Simulation summary

When Ba6Bi3Sb (P2_1/c) is calculated with HSE06 hybrid DFT, the calculated least direct gap is 1.04 eV, the calculated band gap with spin-orbit coupling is 0.70 eV and the calculated least direct gap with spin-orbit coupling is 0.70 eV.

When tetradymite (Bi14Te13S8) (R-3) is calculated with HSE06 hybrid DFT, the calculated least direct gap is 0.83 eV.

We ran HSE06 hybrid DFT on Li3CuO2F2 (Cmmm) and found that its calculated least direct gap is 3.26 eV and its calculated band gap with spin-orbit coupling is 2.97 eV.

We ran HSE06 hybrid DFT on HfTa(AsO4)3 (R3c) and found that its calculated least direct gap is 5.78 eV, its calculated band gap with spin-orbit coupling is 5.70 eV and its calculated least direct gap with spin-orbit coupling is 5.73 eV.